Computed values

According to r2SCAN+rVV10, Tl₃TeBr [C2/m, No. 12] has a ⟨dNN⟩ (Br site, 5-fold coordination) of 3.352 angstrom.